Computed values

## La4SSe5 (Immm)
PBEsol results
wavenumber of the lowest-lying optical phonon at the Brillouin zone centre (negative if imaginary): 19.25 cm^-1

## monoclinic K2YSbTe4 (P2/m, No. 10), point defect Sb_Y (q = 0), 32-atom cell
sX-LDA results
calculated largest energy gap near the Fermi level: 1.414 eV
calculated E_gap (HOMO-LUMO): 1.414 eV

## rhombohedral Cu5Al2(10-11) slab (R-3m, No. 166), 11.5 Å film
BEEF-vdW results
remark: doubtful: a label or description may not fit the structure that was computed
WF: 4.49 eV

## monoclinic ZrTaSn2S8 (P2/m, No. 10), point defect Sb_Sn (site 2 of 2), 1 in 4
LDA results
average DOS within approximately ±0.4 eV of the Fermi level: 0.331 states/eV per atom

## cubic ordered Ba0.5Sr0.5Mg2 (F-43m, No. 216), point defect H_i (q = 0), 24-atom cell
r2SCAN results
average DOS within approximately ±0.4 eV of the Fermi level: 0.717 states/eV per atom

## tetragonal ScNi4As2(001) slab (P42/mnm, No. 136), 3.7 Å film
HSE06 results
calculated E_gap: 0.00 eV

## tetragonal NbRhAu(110) slab (I4mm, No. 107), 7.1 Å film
LDA results
WF: 5.11 eV

## tetragonal WRuCu2 (P4/mmm, No. 123)
r2SCAN results
incompressibility: 241 GPa

## Ta3Mo (Immm), (010) surface, 9.2 Å film
HSE06 results
remark: doubtful: it includes the strain energy of another functional's geometry
E_surf: 2.79 J/m²

## trigonal Mg2Zn4S5Te (P3, No. 143), point defect V_Zn (q = 0) (next to 3 S and 1 Te), 36-atom cell, from the pure elements
r2SCAN+D3(BJ)-ATM results
remark: doubtful: it includes the strain energy of another functional's geometry
formation energy: 3.99 eV

## orthorhombic ordered Mg0.5Hg0.5Te(100) slab (Pmn21, No. 31), 4.6 Å film
HSE06 results
E_surf: 0.19 J/m²

## rhombohedral SiBiTe3 (R-3, No. 148), ultrathin sheet, 1 layer
r2SCAN+D3(BJ) results
electron effective mass m*: 0.15 m0

## tetragonal HfCo4Al3 (P4/mmm, No. 123)
r2SCAN results
average DOS within approximately ±0.4 eV of the Fermi level: 0.401 states/eV per atom
near-EF spin polarization: 45.72 %
largest atomic spin magnetic moment: 0.554 μ_B

## trigonal Ti2Pt2SSe7 (P3m1, No. 156), point defect S_Se (q = 0) (site 4 of 7), 36-atom cell, from the pure elements
r2SCAN+D3(BJ) results
formation energy: -0.14 eV

## Pd13Cu3 (Amm2), Ni substituting for Pd (site 3 of 7), 1 in 26
r2SCAN results
ΔE_sub: -0.03 eV

## Ti3Ag (P4/nmm), (100) surface, 7.2 Å film
PBEsol results
remark: doubtful: the cells may differ in a second way, such as a distortion that only some of them made, so their differences needn't come from the stated change
E_surf: 1.95 J/m²

## monoclinic LiCrGe2O6(001) slab (C2/c, No. 15), 10.2 Å film
r2SCAN+rVV10 results
remark: doubtful: it includes the strain energy of another functional's geometry
E_surf: 1.49 J/m²

## hexagonal Ca3Mg2Au3 (P63/mcm, No. 193), point defect V_Au (q = 0), 32-atom cell, from the pure elements
PET-OMat-S (machine-learned potential) results
formation energy: 1.66 eV

## Rh4ZnGe2 (P4/mmm), neutral Zn vacancy, 28-atom cell
PBEsol results
average DOS within approximately ±0.4 eV of the Fermi level: 0.468 states/eV per atom

## AgP2F12, point defect As_P in a sheet, 1 in 6
r2SCAN results
length of lattice vector a: 5.099 Å
b-axis lattice constant: 5.136 Å
vertical distance between the top and bottom atoms: 6.881 Å
⟨d⟩ from the doped site to its 6 NNs: 1.751 Å
per-atom area change ΔA/A0: 0.772 %

## CoAu2Zn5 (I4/mmm), (100) surface, 3.9 Å film
r2SCAN+rVV10 results
remark: doubtful: it includes the strain energy of another functional's geometry
E_surf: 1.30 J/m²

## hexagonal TiCoSn (P63/mmc, No. 194), point defect Ti_Co (q = 0), 36-atom cell, from the pure elements
PET-OMat-S (machine-learned potential) results
formation energy: 0.66 eV

## Pt9AgCu2 (P4/mmm), neutral Ag-on-Pt antisite (site 4 of 4), 48-atom cell, from the pure elements
r2SCAN results
formation energy: 0.34 eV

## TiSiC2 (P-4m2)
HSE12s results
calculated min. direct gap: 1.032 eV